{"compound": "SiH3* on Mo(110) at an acac precoverage of 1.7 nm⁻²", "system": "1.75 nm² cell, acac: acetylacetonate", "method": "r2SCAN+rVV10//rev-vdW-DF2", "remark": "the same calculation in rev-vdW-DF2 missed its lab check on clean surfaces; an adsorbed state may be short-lived; the search may have missed a lower arrangement of the layer; the clean surface's cell may differ in width", "E_ads − E_ads(clean surface), positive if weaker [eV]": -0.01}
{"compound": "CHOH adsorbed on Ru(0001) precovered with 1.3 cod per nm²", "system": "1.59 nm² cell, cod: 1,5-cyclooctadiene", "method": "rev-vdW-DF2", "remark": "this method missed its lab check on clean surfaces; an adsorbed state may be short-lived; the clean surface's cell may differ in width", "E_ads − E_ads(clean surface), positive if weaker [eV]": 0.17}